| Compound | Symmetry | Case | Method | Remark | Result |
|---|---|---|---|---|---|
| RbKZn2Sb2 | P-3m1 | - | LAK | - | calculated smallest valence-to-conduction band gap at the same k-point 1.200 eV |
| zinc-blende ZnO | - | ε_[001] = +2.4%, uniaxial | mBEEF | - | E(ε) − E(0) -0.333 meV per atom; σ (uniaxial, tension positive) 0.346 GPa |
| MoNi₂Ga intermetallic | P4/mmm, tetragonal | - | BEEF-vdW | - | ΔE_f -0.18 eV per atom |
| TaFe3Ni2 | Fmm2 | - | r²SCAN | - | volume 12.8 Å³ per atom |
| InSBr | C2/m, monoclinic | - | rVV10 | without LO-TO splitting | maximum zone-center phonon frequency (no LO-TO splitting) 294 cm-1 |
| MgZr₂Ir₃ intermetallic | P4/mmm, tetragonal | - | r²SCAN | - | ΔE_f -0.82 eV per atom |
| cobalt titanium silicide Co₂TiSi₂ | I4/mmm, tetragonal | - | HSE | - | lowest ω_opt(Γ) (< 0 if imaginary) 171.5 cm-1 |
| gadolinium cobalt silicide GdCoSi₃ | Fmm2, orthorhombic | - | HISS | - | total magnetic moment per atom 1.40 μB/atom |
| MgSc₃FeCo intermetallic | I4/mmm, tetragonal | - | optB88-vdW | - | D(E) averaged from about 0.4 eV below to about 0.4 eV above E_F 0.666 states/eV per atom |
| Ru₂Ga₃ intermetallic | I4/mmm, tetragonal | - | HSE | - | volume 13.7 Å³ per atom |
| PtCu₂Al₂ intermetallic | Cm, monoclinic | - | GGA-PBEsol | - | ΔE_f -0.52 eV per atom |
| Ti₃Mg₅ intermetallic | Pmmm, orthorhombic | - | GGA-PBEsol | - | volume 19.5 Å³ per atom |